CoPd2Ni2 (I4/mmm), neutral H interstitial, 25-atom cell, from the pure elements by MACE-MPA-0 (machine-learned potential) -> E_form -0.15 eV
BaMg2AgGa (I4mm), neutral Ba vacancy, 25-atom cell, from the pure elements by GGA-PBEsol -> E_form 2.86 eV
Cu7Ni5 (Pmm2), neutral V_Ni (site 4 of 5), 48-atom supercell, Ni-rich conditions by r²SCAN+rVV10 (remark: doubtful: it includes the strain energy of another functional's geometry) -> E_form 1.66 eV
MnNi2Zn (Fm-3m), neutral V_Ni, 32-atom simulation cell, with respect to the elemental phases by GGA-PBEsol -> E_form 1.08 eV